Computed values

DFT (r2SCAN) gives MnFeIrSn in Pmmm a lowest optical phonon frequency at Γ (imaginary shown as negative) of 100.3 1/cm.
PET-OMAD-S (machine-learned potential) predicts that WGe5C6 in C222 (external pressure of 6 GPa) has a lowest optical phonon frequency at Γ (imaginary shown as negative) of 135.4 1/cm.
DFT (r2SCAN) predicts that CaIn2SnO6 in R3 (+1.5% biaxial strain in the (10-10) plane) has a lowest optical phonon frequency at Γ (imaginary shown as negative) of 131.8 1/cm, an average electronic part of the relative permittivity of 4.090 and an isotropically averaged refractive index n(λ → ∞) of 2.022.
DFT (PBEsol) predicts that Li3Cl2At in Imm2 (+2.4% equibiaxial strain in (001)) has a lowest optical phonon frequency at Γ (imaginary shown as negative) of 60.84 1/cm, an average electronic part of the relative permittivity of 3.182 and an isotropically averaged refractive index n(λ → ∞) of 1.784.
r2SCAN+rVV10 gives TiZrTaSe6 in P3m1 (-0.75% biaxial strain in the (0001) plane) a lowest optical phonon frequency at Γ (imaginary shown as negative) of 21.51 1/cm.
DFT (PBEsol) gives BaLaGa4 in P6/mmm a lowest optical phonon frequency at Γ (imaginary shown as negative) of -44.19 1/cm.
PET-OMat-S (machine-learned potential) predicts that half-Heusler CuMgBi has a lowest optical phonon frequency at Γ (imaginary shown as negative) of 134.6 1/cm.
SevenNet-l3i5 (machine-learned potential) predicts that ordered Cd0.4Hg0.6Te in I-4m2 has a lowest optical phonon frequency at Γ (imaginary shown as negative) of 20.65 1/cm.